First-principles data

crystal & symmetry & method & remark & formation energy from the elements [eV/atom] \\
\hline
Ti3Si & Cmcm & PET-OMat-S (machine-learned potential) & - & -0.5 \\
Co7Ga & I4/mmm & HSE06 hybrid DFT & doubtful & -0.2 \\